Within r2SCAN+U, BiNiO$_6$Sr$_2$ (I4/m, #87) is found to have an average Sr Bader charge of 1.63 e, an average Bi Bader charge of 2.54 e, an average Ni Bader charge of 1.50 e and an average O Bader charge of -1.22 e.
Ga$_6$IrLa (P4/mmm, #123) was studied in DFT (r2SCAN), where its width of the hyperbolic frequency range equals 0.00 eV and its average interband contribution to Im(ε) in the 800–2500 nm range equals 40.
Within DFT (r2SCAN), AlLaO$_6$Te (P$\bar{3}$1c, #163) is found to have an ab-plane effective electron mass of 0.64 m0 and a m$_e$* along c of 1.2 m0.
GdScS3 (Pnma) was studied in r2SCAN shifted to the HSE06 gap, where its refractive index n (λ → ∞) equals 2.60, its ε$_∞$ equals 6.76, its index of refraction n for 589 nm light equals 2.79, its long-wavelength Δn equals 0.065, its Δn at 589 nm equals 0.084 and its Abbe coefficient equals 10.